AgPtF4 (I4/mcm) | hybrid DFT (HSE06) | sizes of the largest moments within atomic spheres (Pt) 0.53 μB